According to PBEsol on HSE06 geometries, Cl on O's site next to Ga on Zr's site in monoclinic ZrO2 (space group P21/c) (charge +1, spin 1/2, on the O site with 3 Zr at a mean 2.09 Å, about C1 symmetry) (remark: this charge is never the stable one) has a net spin on all the Cl atoms of 0.02 electrons, a net spin on all the Ga atoms of 0.00 electrons, a net spin on all the O atoms of 1.00 electrons and a net spin on all the Zr atoms of -0.02 electrons.